Calculated properties

We ran r²SCAN+rVV10 on the 121Sb Mössbauer spectrum of AuBiSb (C2) and found that its Sb isomer shift δ (vs. InSb) is -1.69 mm/s, its Sb Mössbauer quadrupole coupling constant e²qQ is 1.97 mm/s, its main component Vzz of the EFG tensor at Sb is -4.48 ×10²¹ V/m² and its asymmetry parameter of the electric field gradient at Sb is 0.79.

We ran r²SCAN shifted to the HSE06 gap on BaB2O4 (R3c) and found that its photon energy at which the direct absorption coefficient reaches 1 μm⁻¹ is 7.15 eV, its computed blueshift of the absorption onset from the bandgap is 0.54 eV, its photon energy at which the direct absorption coefficient reaches 10 μm⁻¹ is 8.13 eV, its α_direct at λ = 589 nm is 0.00 per μm and its photovoltaic efficiency limit of a 0.5 μm film from direct optical transitions is 0.0 %.

We ran r²SCAN+rVV10 shifted to the HSE06 gap on alpha-PbSnF4 and found that its RI at 589 nm (polarization ⊥ c) is 2.02 and its nc(589 nm) is 1.92.

When the Y-Ir-Al compound YIr2Al10 (No. 63) is calculated with r²SCAN, the DOS at EF with SOC is 0.30 per eV per atom and the SOC-corrected cohesive energy is 4.67 eV atom⁻¹.